First-principles data

r²SCAN+rVV10 predicts that an isolated HfO2(100) slab of 5 cation layers cleaved from the bulk polar orthorhombic Pmn21 phase (indexed on a 3.4 × 5.1 × 3.8 Å cell, bare) (remark: this method missed its lab check) has a change from the bulk in the spacing between cation layers 1 and 2 (counted from the surface, mean of both faces) of -16.6 % and a change from the bulk in the spacing between cation layers 2 and 3 (counted from the surface, mean of both faces) of 6.0 %.